Computed values

| compound | symmetry | system | functional | remark | result |
|---|---|---|---|---|---|
| Ba2H7Re | Cm | - | r2SCAN | - | volume 14.4 Å³/atom |
| AgHfNb | P4/nmm | - | r2SCAN | - | formation energy -0.08 eV/atom |
| Mg3Pd2 | P-3m1 | - | HSE06 | - | volume 18.9 Å³/atom |
| AlAsGa6Sb6 | Imm2 | -1% uniaxial strain parallel to [100] | HISS+SOC | - | theoretical band gap 1.05 eV |
| BaSrY4O8 | F-43m | - | SevenNet-l3i5 (machine-learned potential) | - | shear modulus (Hill average) 35.19 GPa; Young's modulus (Hill average) 94.94 GPa; highest zone-centre vibration of the computed cell 544.3 cm⁻¹; energy of mixing from BaY2O4 and SrY2O4 in the Fd-3m structure 3.808 meV/atom; Poisson's ratio (Hill average) 0.349; longitudinal speed of sound in a polycrystal 5.647 km/s |
| tin carbide | Imm2 | - | r2SCAN | - | density 6.610 g/cm³; mean distance to the nearest neighbour 1.897 Å; lattice constant a 3.559 Å; lattice constant b 10.22 Å; lattice constant c 5.420 Å; mean distance from the Sn site to its first shell of neighbours 2.281 Å |
| As4In5P | I-4m2 | - | HSEsol | - | theoretical band gap 0.41 eV |
| SrBiAsO6 | P312 | +1.2% biaxial strain in the (0001) plane | PBEsol | - | theoretical smallest direct gap 1.677 eV |
| CuNi2Ti | P4/mmm | - | OFR2 | - | formation energy -0.30 eV/atom |
| Al3In2P4Sb | R3m | (11-20) plane strained biaxially by +2% | r2SCAN | without LO-TO splitting | highest zone-center phonon 430 cm-1 |
| Ag3Al | Imm2 | - | PBEsol | - | density of states within about 0.2 eV of the Fermi level 0.273 states/eV per atom; mean Fermi velocity 10.31 10⁵ m/s |
| H2S3SeY2 | Pm | - | r2SCAN+D3(BJ) | - | lattice constant a 5.506 Å; lattice constant b 4.053 Å; lattice constant c 7.859 Å; density 3.362 g/cm³; mean distance to the nearest neighbour 2.049 Å; β of the conventional cell 90.76 ° |
| AlBN2 | R3m | +3% biaxial strain in the (0001) plane, other dimensions held | PET-MAD-S 1.6 (machine-learned potential) | - | energy relative to the unstrained cell 26.36 meV/atom; mean in-plane stress, positive in tension 16.20 GPa |
| Fr2CsBiH2F4 | I4/mmm | - | r2SCAN | - | theoretical band gap 2.49 eV |
| NiCuTe | F-43m | at 5 GPa | SevenNet-l3i5 (machine-learned potential) | - | lowest optical phonon at the zone centre (negative if imaginary) 111.6 cm⁻¹ |
| Al4AsPSb2 | P-4m2 | - | r2SCAN | - | electron effective mass 0.22 m_e |
| MgZn3Y2Si4 | Fmmm | - | PBEsol | - | density of states within about 0.4 eV of the Fermi level 0.321 states/eV per atom; shear modulus (Hill average) 41.36 GPa; Young's modulus (Hill average) 107.5 GPa; highest zone-centre vibration of the computed cell 467.2 cm⁻¹; Poisson's ratio (Hill average) 0.299; longitudinal speed of sound in a polycrystal 5.472 km/s |
| TlCdRhCl6 | P312 | - | HSE06 | - | formation energy -1.06 eV/atom |
| Hf2Se4TaTe2 | P3m1 | uniaxial [1-100] strain of +1%, laterally clamped | r2SCAN+D3(BJ) | without LO-TO splitting | highest zone-center phonon 230 cm-1 |
| Ga4N2PSb | P-4m2 | - | HSE12 | - | theoretical band gap 0.00 eV |
| Hg2Zn3S2Te3 | R3m | - | PET-MAD-S 1.6 (machine-learned potential) | - | shear modulus (Hill average) 19.36 GPa; Young's modulus (Hill average) 51.34 GPa; elastic constant C11 76.77 GPa; elastic constant C12 33.88 GPa; elastic constant C13 32.30 GPa; elastic constant C33 92.39 GPa |
| CoIrV | P63/mmc | (0001) plane strained biaxially by -1.5% | HSE06 | - | density of states within about 0.2 eV of the Fermi level 0.440 states/eV per atom; energy relative to the unstrained cell 11.55 meV/atom; mean in-plane stress, positive in tension -10.52 GPa |
| Ca2LiPSe | P4/mmm | - | PBEsol | doubtful | mean electronic relative permittivity 7.135; long-wavelength refractive index (mean over directions) 2.671 |
| Al2AsN2P2Sb3 | Cm | fixed In3Al2AsN2P2 cell | PBEsol | - | density of states within about 0.2 eV of the Fermi level 0.275 states/eV per atom |
| Cu2GeSiAs4 | I-42m | - | r2SCAN | - | density 5.313 g/cm³; mean distance to the nearest neighbour 2.372 Å; lattice constant a 5.281 Å; lattice constant c 11.82 Å; mean distance from the Cu site to its 4 nearest neighbours 2.363 Å |
| Mg3OSSe | Cc | - | HSE06 | - | volume 19.3 Å³/atom |
| YPdP | F-43m | - | PBEsol | - | lowest optical phonon at the zone centre (negative if imaginary) 179.7 cm⁻¹; birefringence (extraordinary less ordinary index) 0.000 |
| AlCoHfRu | F-43m | fixed HfRuIrAl cell | PBEsol | - | density of states within about 0.2 eV of the Fermi level 0.125 states/eV per atom; largest spin moment on one atom 0.000 μB |
| AlAs2Ga2InSb2 | Cm | -1% uniaxial strain parallel to [001] | PBEsol | - | lowest optical phonon at the zone centre (negative if imaginary) 43.03 cm⁻¹ |
| BeOsGe | I4mm | - | MN12-SX | - | theoretical smallest direct gap 2.136 eV |
| Ge2Si3Sn3 | P3m1 | pressure: 1 GPa | HSE06 | - | density of states within about 0.2 eV of the Fermi level 0.100 states/eV per atom |
| MnPt2 | Immm | fixed VPt2 cell | HSE06 | - | magnetic moment 1.47 μB/atom |